Simulation summary

SrMnCuGe2 (space group I-4m2), (001) surface, ending in Sr over Ge | r²SCAN | electron work function: 2.35 eV
GeNb₂O₆ (space group Cc), Ti_Nb center, crystallographic site 4a located at 0.16, 0.25, 0.38 | HSE06 (remark: further charges may be stable) | (+/−) defect level above the top of the valence band: 0.66 eV | (+/−) defect level below the bottom of the conduction band: 2.03 eV
Ca2Ni3O8 (space group C2/m), (310) surface, ending in O over O and Ni | r2SCAN+U | surface formation energy: 1.44 J m⁻²
ZnIn2Se2S2 (space group P1), Sn on In's site, site 1a at 0.5 0.49 0.0, in the growth that favours it most | r2SCAN+rVV10 with HSE06 band edges (remark: further charges may be stable) | charge-state +1 formation energy (EF at the VB maximum): -0.75 eV | charge-state -1 formation energy (EF at the VB maximum): 3.08 eV
K₂Mg₂AsP (space group P4mm), K_Mg center, in the growth limit that most favours this defect | r2SCAN+rVV10 with HSE06 band edges (remark: further charges may be stable) | defect formation energy at mid-gap: 1.45 eV
BaB₂Se₄ (space group Cccm), Seᵢ center | r2SCAN+rVV10 with HSE06 band edges | ZPL of the conduction-band-to-defect transition (initial charge state +2): 1.79 eV | dFC (electron capture, initial charge state +2): 0.64 eV | average phonon energy for electron capture in charge state +2: 24 meV | lower limit on the Huang–Rhys factor for electron capture by a center of charge +2: 26.4 | configuration-coordinate crossing-point barrier for electron capture by the +2 charge state: 0.51 eV | peak emission energy Eem for electron capture at charge +2 (if radiative): 1.15 eV
w-aluminium nitride, S_N-Nᵢ | PBE0 (remark: the host may rearrange around S_N–N_i(-2)) | binding energy (positive means attraction) for (S_N-Nᵢ)²⁻ formed from S_N⁺ + Nᵢ³⁻: 1.81 eV
rhombohedral C3S (space group R3m), C_O center, crystallographic site 9b, atomic coordinates (0.12, 0.88, 0.46) | HSE06 (remark: The perfect crystal gains by a distortion that a defect or a carrier set off in another calculation, so it is probably unstable at 0 K, and these numbers are for the undistorted form) | (4+/3+) defect level above the top of the valence band: 0.09 eV | (4+/3+) defect level below the bottom of the conduction band: 4.73 eV | (3+/2+) defect level above the top of the valence band: 0.96 eV | (3+/2+) defect level below the bottom of the conduction band: 3.86 eV | (2+/+) defect level above the top of the valence band: 1.74 eV | (2+/+) defect level below the bottom of the conduction band: 3.08 eV